Relaxed structures from a DFT study of the ligand transfer F* + Sn(acac)2 → acac* + SnF(acac), which hands acac to a top In atom (originally bonded to 3 O and 3 F) on fluorinated bixbyite In2O3(111), with 3.4 F per nm²

They can include metastable forms and reference structures, such as a clean host or a free molecule. Learned potentials proposed many of the starting structures, and made any amorphous part.

A slab (C10F12H14In48O70Sn), relaxed in r2SCAN+rVV10 with the first 43 atoms held:
155
Lattice="14.3236 0 0 -7.1618 12.4046 0 0 0 27.5" pbc="T T F"
F 4.151 0.143 6.001
F 12.12 3.526 6
F 5.206 8.733 6
F -0.077 6.39 6.285
F 1.662 9.144 6.285
F -1.592 9.274 6.285
O 3.451 6.006 6.653
O -3.689 6.41 6.653
O 0.23 12.391 6.653
O 8.844 3.03 6.839
O 5.36 3.228 6.839
O 7.274 6.145 6.839
O 10.521 0.148 6.889
O 2.026 3.216 6.889
O 8.93 9.039 6.889
In -1.907 5.341 7.19
In 3.485 8.084 7.189
In -1.586 11.382 7.19
In 3.672 1.929 7.34
In 7.034 1.99 7.258
In 10.812 2.217 7.339
In 9.079 5.097 7.258
In 5.366 5.315 7.258
In 6.993 8.256 7.339
In -0.003 8.269 7.433
In 1.715 5.209 7.535
In -3.512 8.311 7.535
In 1.789 11.287 7.535
In 0.351 2.24 7.654
In -5.401 10.977 7.653
In 5.042 11.591 7.654
O 1.878 0.639 7.798
O 12.827 1.309 7.797
O 6.772 10.455 7.797
O -0.246 4.362 8.107
O 3.502 10.012 8.106
O -3.265 10.432 8.107
O 5.278 0.785 8.201
O 11.001 4.179 8.202
O 5.2 7.438 8.201
O -1.668 7.31 8.318
O 1.661 7.307 8.317
O -0.001 10.191 8.318
O 7.317 2.269 9.309
O 5.449 4.947 9.322
O 8.72 5.236 9.314
O 10.556 1.847 9.533
O 3.469 2.331 9.558
O 7.453 8.232 9.555
O 1.929 4.865 9.717
O -3.921 8.3 9.725
O 1.962 11.654 9.69
O 5.234 11.647 9.82
O 0.308 2.016 9.873
O -5.555 11.152 9.852
In 12.542 1.343 10.149
In 6.856 10.206 10.132
In 2.052 0.868 10.232
In 5.408 1.305 10.196
In 10.493 4.013 10.186
In 5.584 7.069 10.201
In 7.176 4.155 10.323
In 3.534 10.318 10.318
In 8.743 1.208 10.433
In 0.01 4.153 10.372
In -3.574 10.334 10.365
In 3.82 4.214 10.475
In 1.791 6.906 10.464
In 8.901 6.995 10.494
In -2.078 7.403 10.463
In 0.266 10.507 10.458
O -0.334 6.251 10.825
O 1.87 8.996 10.774
O -1.603 9.542 10.833
O -1.914 3.394 10.946
O 5.161 9.037 10.906
O -3.266 12.396 10.975
O 6.87 0.098 11.091
O 10.801 5.891 11.066
O 3.812 6.383 11.111
O 5.624 3.071 11.345
O 8.878 3.35 11.374
O 7.043 6.048 11.37
O 12.618 0.933 12.266
O 7.104 10.532 12.257
O 9.125 0.883 12.432
O 1.703 0.933 12.525
O 3.361 4.02 12.502
O 3.551 10.647 12.49
O 0.289 3.927 12.608
O 9.091 7.463 12.575
O -3.943 10.242 12.568
O 1.573 6.85 12.668
O -2.097 7.596 12.716
O 0.449 10.342 12.67
In 1.968 8.994 13.017
In -1.678 3.056 13.102
In -0.363 6.214 13.054
In 5.249 9.401 13.059
In -1.585 9.593 13.062
In -3.573 12.291 13.137
In 14.241 0.001 13.217
In 10.656 6.156 13.193
In 7.352 0.03 13.281
In 3.552 6.072 13.286
In 10.811 0.177 13.401
In 8.975 2.932 13.442
In 5.335 3.247 13.396
In 7.303 6.294 13.447
In 8.614 9.349 13.354
In 1.918 2.974 13.592
O -1.966 5.064 13.791
O 3.71 8.141 13.781
O -1.687 11.569 13.761
O 7.07 2.129 13.89
O 8.965 5.025 13.906
O 5.507 5.272 13.882
O 6.811 8.284 13.885
O 10.9 2.269 13.994
O 3.857 1.875 14.066
F -0.07 8.246 14.221
F 5.326 11.488 14.325
F -0.239 1.836 14.373
F 2.386 4.927 14.69
O -6.284 11.033 14.736
F 1.932 12.007 14.654
O -4.571 8.68 15.089
F -3.974 12.108 15.314
H -0.275 3.839 15.611
O 1.981 2.474 15.871
C 7.945 10.906 16.025
Sn 3.972 1.397 16.178
H 0.913 4.963 16.248
C -4.852 8.925 16.305
H 0.128 0.492 16.371
C 0.317 4.083 16.495
H 6.032 11.677 16.461
C 7.071 11.888 16.723
C 1.237 2.958 16.828
C 8.59 9.919 16.761
H 9.898 7.011 17.12
H -3.078 8.136 17.155
H -0.361 4.302 17.316
C -4.157 8.053 17.308
H 8.44 9.966 17.829
H 7.188 11.838 17.802
O 2.685 0.607 17.883
C 1.256 2.479 18.131
H -4.398 8.312 18.336
C 1.912 1.315 18.583
H 0.61 2.983 18.835
C 1.666 0.845 19.99
H -5.73 12.184 19.977
H 0.871 1.394 20.489
H 2.591 0.955 20.56

A slab (C10F12H14In48O70Sn), relaxed in r2SCAN+rVV10 with the first 43 atoms held:
155
Lattice="14.3236 0 0 -7.1618 12.4046 0 0 0 27.5" pbc="T T F"
F 4.151 0.143 6.001
F 12.12 3.526 6
F 5.206 8.733 6
F -0.077 6.39 6.285
F 1.662 9.144 6.285
F -1.592 9.274 6.285
O 3.451 6.006 6.653
O -3.689 6.41 6.653
O 0.23 12.391 6.653
O 8.844 3.03 6.839
O 5.36 3.228 6.839
O 7.274 6.145 6.839
O 10.521 0.148 6.889
O 2.026 3.216 6.889
O 8.93 9.039 6.889
In -1.907 5.341 7.19
In 3.485 8.084 7.189
In -1.586 11.382 7.19
In 3.672 1.929 7.34
In 7.034 1.99 7.258
In 10.812 2.217 7.339
In 9.079 5.097 7.258
In 5.366 5.315 7.258
In 6.993 8.256 7.339
In -0.003 8.269 7.433
In 1.715 5.209 7.535
In -3.512 8.311 7.535
In 1.789 11.287 7.535
In 0.351 2.24 7.654
In -5.401 10.977 7.653
In 5.042 11.591 7.654
O 1.878 0.639 7.798
O 12.827 1.309 7.797
O 6.772 10.455 7.797
O -0.246 4.362 8.107
O 3.502 10.012 8.106
O -3.265 10.432 8.107
O 5.278 0.785 8.201
O 11.001 4.179 8.202
O 5.2 7.438 8.201
O -1.668 7.31 8.318
O 1.661 7.307 8.317
O -0.001 10.191 8.318
O 7.294 2.27 9.32
O 5.467 4.961 9.337
O 8.741 5.251 9.34
O 10.555 1.833 9.514
O 3.481 2.355 9.547
O 7.466 8.229 9.563
O 1.942 4.873 9.703
O -3.916 8.286 9.726
O 1.958 11.634 9.693
O 0.305 2.006 9.846
O -5.563 11.157 9.831
O 5.249 11.649 9.826
In 12.536 1.345 10.135
In 6.873 10.197 10.14
In 2.063 0.871 10.179
In 5.423 1.324 10.208
In 10.496 4.063 10.203
In 5.586 7.074 10.207
In -0.002 4.139 10.292
In -3.587 10.348 10.311
In 3.555 10.327 10.293
In 8.75 1.199 10.418
In 7.184 4.159 10.367
In 3.839 4.232 10.472
In 1.778 6.915 10.459
In -2.083 7.391 10.499
In 0.25 10.477 10.466
In 8.923 7.005 10.568
O -0.309 6.247 10.777
O 1.872 9.011 10.769
O -1.631 9.531 10.802
O 3.904 0.01 10.939
O -1.928 3.381 10.905
O 5.169 9.042 10.915
O 6.873 0.048 11.08
O 3.768 6.435 11.116
O 10.822 5.92 11.185
O 8.895 3.287 11.333
O 5.619 3.079 11.409
O 7.052 6.077 11.379
O 12.653 0.949 12.287
O 7.122 10.532 12.267
O 9.117 0.809 12.417
O 1.692 0.928 12.42
O 0.276 3.911 12.45
O 3.351 4.086 12.476
O -3.96 10.272 12.47
O 3.577 10.651 12.469
O 9.118 7.503 12.647
O 1.487 6.944 12.808
O -1.885 7.606 12.849
O 0.354 10.186 12.805
In -0.354 6.019 12.959
In 2.073 9.075 12.952
In -1.821 9.661 12.992
In -1.701 3.017 13.069
In 5.302 9.405 13.07
In -3.605 12.35 13.108
In 14.263 0.008 13.224
In 3.494 6.077 13.302
In 0.166 12.392 13.265
In 10.806 0.165 13.412
In 8.95 2.889 13.408
In 1.881 2.96 13.398
In 10.663 6.184 13.44
In 8.642 9.381 13.426
In 5.333 3.285 13.516
In 7.304 6.322 13.464
O -1.942 4.961 13.73
O -1.736 11.613 13.677
O 7.06 2.067 13.832
O 8.857 4.941 13.794
O 5.457 5.359 13.822
O 3.738 8.151 13.771
O 10.879 2.224 13.986
O 6.845 8.317 13.958
O 3.724 1.954 14.084
F 0.023 1.934 14.349
F 5.304 11.493 14.324
F 1.92 11.921 14.647
F 2.155 4.712 14.657
O -6.349 11.119 14.746
O -4.198 9.377 14.994
F -4.009 12.177 15.213
F -3.781 6.743 15.36
O 5.282 3.185 15.903
H 7.79 4.67 15.881
C -6.355 11.057 16.055
Sn 3.681 1.591 16.195
C -4.373 9.582 16.227
H 0.015 0.59 16.412
O 5.482 0.462 16.543
H 6.293 5.412 16.482
H 5.996 11.7 16.507
C 6.349 3.287 16.624
C 7.02 4.621 16.665
H 0.918 11.889 16.689
C -5.505 10.241 16.769
C 7.023 11.969 16.76
H -2.964 8.157 16.854
H -2.411 9.846 16.911
C 6.547 0.87 17.119
C -3.252 9.175 17.122
C 6.916 2.212 17.302
H 7.532 4.775 17.615
C 0.327 12.199 17.56
H -5.582 10.282 17.846
H 7.159 11.932 17.838
H 7.819 2.404 17.864
H -0.23 11.334 17.916
H -3.505 9.252 18.178
H 8.18 0.145 18.324

A slab (C5F11H7In48O68), relaxed in r2SCAN+rVV10 with the first 43 atoms held:
139
Lattice="14.3236 0 0 -7.1618 12.4046 0 0 0 27.5" pbc="T T F"
F 4.151 0.143 6.001
F 12.12 3.526 6
F 5.206 8.733 6
F -0.077 6.39 6.285
F 1.662 9.144 6.285
F -1.592 9.274 6.285
O 3.451 6.006 6.653
O -3.689 6.41 6.653
O 0.23 12.391 6.653
O 8.844 3.03 6.839
O 5.36 3.228 6.839
O 7.274 6.145 6.839
O 10.521 0.148 6.889
O 2.026 3.216 6.889
O 8.93 9.039 6.889
In -1.907 5.341 7.19
In 3.485 8.084 7.189
In -1.586 11.382 7.19
In 3.672 1.929 7.34
In 7.034 1.99 7.258
In 10.812 2.217 7.339
In 9.079 5.097 7.258
In 5.366 5.315 7.258
In 6.993 8.256 7.339
In -0.003 8.269 7.433
In 1.715 5.209 7.535
In -3.512 8.311 7.535
In 1.789 11.287 7.535
In 0.351 2.24 7.654
In -5.401 10.977 7.653
In 5.042 11.591 7.654
O 1.878 0.639 7.798
O 12.827 1.309 7.797
O 6.772 10.455 7.797
O -0.246 4.362 8.107
O 3.502 10.012 8.106
O -3.265 10.432 8.107
O 5.278 0.785 8.201
O 11.001 4.179 8.202
O 5.2 7.438 8.201
O -1.668 7.31 8.318
O 1.661 7.307 8.317
O -0.001 10.191 8.318
O 7.324 2.261 9.316
O 5.468 4.946 9.324
O 8.709 5.224 9.321
O 10.551 1.836 9.533
O 3.477 2.341 9.54
O 7.451 8.227 9.561
O 1.934 4.871 9.707
O -3.923 8.29 9.722
O 1.97 11.644 9.705
O 0.299 2.028 9.845
O -5.56 11.133 9.84
O 5.242 11.65 9.836
In 6.862 10.202 10.145
In 2.054 0.861 10.16
In 5.428 1.313 10.191
In 12.545 1.353 10.151
In 10.478 4.008 10.183
In 5.583 7.066 10.203
In -0.005 4.167 10.343
In -3.563 10.324 10.342
In 3.546 10.323 10.342
In 7.171 4.143 10.357
In 8.748 1.2 10.458
In 3.833 4.221 10.453
In 1.802 6.906 10.469
In 8.897 6.987 10.501
In -2.079 7.396 10.462
In 0.274 10.504 10.469
O -0.322 6.271 10.82
O 1.888 8.998 10.808
O -1.589 9.532 10.827
O -1.933 3.399 10.931
O 5.171 9.038 10.923
O -3.243 12.383 10.904
O 6.875 0.092 11.113
O 10.794 5.887 11.065
O 3.813 6.39 11.115
O 5.619 3.055 11.376
O 8.878 3.332 11.386
O 7.037 6.051 11.387
O 1.675 0.905 12.34
O 12.648 0.969 12.291
O 7.11 10.513 12.301
O 9.142 0.862 12.459
O 0.266 3.941 12.527
O 3.361 4.035 12.459
O -3.931 10.26 12.528
O 9.087 7.459 12.585
O 3.607 10.647 12.552
O 1.578 6.827 12.694
O -2.103 7.589 12.711
O 0.452 10.339 12.694
In 1.971 8.978 13.046
In -3.555 12.335 13.04
In -1.671 3.076 13.092
In -0.363 6.201 13.052
In 5.269 9.363 13.082
In -1.598 9.586 13.05
In 14.283 0.019 13.183
In 10.647 6.146 13.191
In 7.346 0.015 13.311
In 3.519 6.013 13.311
In 10.841 0.181 13.449
In 1.903 2.91 13.413
In 8.644 9.35 13.35
In 8.963 2.913 13.455
In 5.243 3.147 13.45
In 7.272 6.264 13.469
O -1.971 5.066 13.784
O 3.717 8.099 13.784
O -1.734 11.546 13.78
O 7.049 2.099 13.887
O 8.951 5.01 13.897
O 5.476 5.211 13.888
O 6.849 8.284 13.933
O 3.683 1.798 14.007
O 10.914 2.277 14.001
F -0.075 8.241 14.221
F 0.044 1.909 14.341
F 5.467 11.606 14.397
O -5.819 11.271 14.624
F 2.248 4.676 14.67
F 1.946 12.001 14.677
O -4.397 8.73 15.017
C -5.614 11.338 15.917
H 1.467 1.027 16.248
C -4.262 9.225 16.176
H -0.085 0.213 16.37
C 0.976 0.12 16.613
C -4.876 10.412 16.635
H -2.363 8.435 16.675
C -3.369 8.461 17.105
H -3.713 7.427 17.166
H 1.103 0.058 17.69
H -4.734 10.642 17.681
H -3.319 8.894 18.1
